Calculated properties

fcc Al(110) slab, 14.2 Å film | PBE (remark: doubtful: it includes the strain energy of another functional's geometry) | surface formation energy: 1.00 J/m^2; vs measured: Al (Fm-3m): mean surface energy 1.08 J/m² (at the melting point)
Ni2InSb [Pmn21], (100) surface, 5.7 Å film | PBEsol | surface formation energy: 1.29 J/m^2
TiWC(11-20) slab [P3m1, No. 156], 7.5 Å film | PBE | surface formation energy: 3.27 J/m^2
Ni2Cu5(100) slab [C2/m, No. 12], 4.0 Å film | MACE-MPA-0 (machine-learned potential) | surface formation energy: 1.80 J/m^2
epsilon-Ti2N [P42/mnm], (001) surface, 6.0 Å film | PBE (remark: doubtful: it includes the strain energy of another functional's geometry) | surface formation energy: 2.68 J/m^2
In2PSb(11-20) slab [R3m, No. 160], 6.6 Å film | PBE+D3(BJ) (remark: doubtful: it includes the strain energy of another functional's geometry) | surface formation energy: 0.60 J/m^2
MgO [Fm-3m], (001) surface, 12.8 Å film | PW91 (remark: doubtful: it includes the strain energy of another functional's geometry) | surface formation energy: 0.90 J/m^2; vs measured: surface energy 1.2 J/m² ((001) face, extrapolated to 0 K, cleavage or contact angle)
WMo3(010) slab [Immm, No. 71], 8.9 Å film | r²SCAN (remark: doubtful: it includes the strain energy of another functional's geometry) | surface formation energy: 3.12 J/m^2
Zr2CSn MAX phase(11-20) slab, 5.0 Å film | PET-OMAD-S (machine-learned potential) | surface formation energy: 2.07 J/m^2
Rb2CdCl4(100) slab [I4/mmm, No. 139], 7.8 Å film | MACE-MPA-0 (machine-learned potential) | surface formation energy: 0.19 J/m^2
CuV2O6(100) slab [P-1, No. 2], 6.9 Å film | PBEsol | surface formation energy: 0.34 J/m^2
GeTiO4(100) slab [Cmmm, No. 65], 13.0 Å film | PET-OMAD-S (machine-learned potential) | surface formation energy: 0.64 J/m^2
CoAuAs2S2(100) slab [P21, No. 4], 17.6 Å film | PBE | surface formation energy: 0.36 J/m^2
α-WO3(100) slab [P4/ncc, No. 130], 10.5 Å film | r2SCAN+rVV10 | surface formation energy: 1.06 J/m^2
In2Al2BAs5(010) slab [Cm, No. 8], 7.9 Å film | LDA | surface formation energy: 0.70 J/m^2
gray As [R-3m], (11-20) surface, 17.1 Å film | PET-OMAD-S (machine-learned potential) | surface formation energy: 0.64 J/m^2
zinc-blende InP [F-43m], (110) surface, 8.3 Å film | PET-OMat-S (machine-learned potential) | surface formation energy: 0.57 J/m^2; vs measured: surface energy 0.86 J/m² ((110) face, fracture surface energy)
SrCaH4(010) slab [Pmc21, No. 26], 20.8 Å film | PET-MAD-S 1.6 (machine-learned potential) | surface formation energy: 0.66 J/m^2
V2B3 [Cmcm], (001) surface, 8.9 Å film | PET-OMat-S (machine-learned potential) | surface formation energy: 3.64 J/m^2
GaAlN2(11-20) slab [P3m1, No. 156], 6.3 Å film | PBE | surface formation energy: 1.88 J/m^2
MgPbSSe(11-20) slab [R3m, No. 160], 8.1 Å film | revPBE (remark: doubtful: it includes the strain energy of another functional's geometry) | surface formation energy: 0.17 J/m^2
TiTaSi4(001) slab [P2/c, No. 13], 8.3 Å film | PBEsol | surface formation energy: 2.67 J/m^2
HfZrMo2C4(010) slab [C2/m, No. 12], 4.7 Å film | PBE (remark: doubtful: it includes the strain energy of another functional's geometry) | surface formation energy: 2.88 J/m^2
GaAlAsSb(11-20) slab [R3m, No. 160], 4.2 Å film | LDA | surface formation energy: 0.62 J/m^2